Computed values

Crystal	Symmetry	Case	Functional	Remark	Result	observed
Cd2SiO4	P-3m1, trigonal	-	LDA	-	computed lowest direct bandgap 1.384 eV	-
SnPbTi2O6	I4mm	-	HSE06	-	heat of formation -2.40 eV/atom	-
ZrAuGa	P63/mmc, hexagonal	-	sX-LDA	-	computed bandgap energy 0.00 eV	-
Rb2KAu3Bi2	R-3m, rhombohedral	at a pressure of 2 GPa	HSE06	-	computed bandgap energy 1.31 eV	-
HfTiNiSi3	Amm2	-	HSE12s	-	DOS near E_F (about ±0.2 eV) 0.490 states/eV per atom	-
ordered Ga0.25Al0.75As0.75Sb0.25	Cm, monoclinic	biaxially strained by -1% in the (100) plane	SevenNet-l3i5 (machine-learned potential)	-	cell volume per atom 24.9 Å3/atom	-
YHf2N3	P-3m1	-	PBEsol	-	DOS near E_F (about ±0.2 eV) 0.245 states/eV per atom; G_VRH 167.9 GPa; VRH Young's modulus 409.4 GPa; single-crystal elastic constant C11 455.7 GPa; single-crystal elastic constant C12 122.6 GPa; single-crystal elastic constant C13 147.9 GPa	-
Hg3SSe2	P3m1	on the lattice of Cd3SSe2	r2SCAN	without LO-TO splitting	highest optical phonon frequency at Γ 273 cm^-1	-
AlB2-type MnB2	-	[0001], [11-20] shear strain component = +2.25%	PBEsol	-	computed bandgap energy 0.00 eV	unstrained MnB2 (P6/mmm): band gap 0 eV (a metal, no gap)
KTlAgTaSe4	I222, orthorhombic	-	rev-vdW-DF2	-	computed bandgap energy 1.66 eV	-
LiRuSb2O6	R3, rhombohedral	-	LDA	doubtful: it relaxed to a cell whose proportions differ from the given one's by over 8%	heat of formation -1.58 eV/atom	-
Zr4CN3	P-3m1, trigonal	-	PET-OMat-S (machine-learned potential)	-	heat of formation -1.52 eV/atom	-
SrIn5	P6/mmm, hexagonal	-	PBEsol	-	heat of formation -0.26 eV/atom	-
GaBiS2	P2/c, monoclinic	-	PBEsol	-	heat of formation -0.48 eV/atom	-
La2CaAl	P4mm	-	PBEsol	-	cell volume per atom 30.8 Å3/atom	-
Ni3In2Se2	R-3m	-0.75% biaxial strain in the (11-20) plane	PET-OMAD-S (machine-learned potential)	-	cell volume per atom 16.4 Å3/atom	-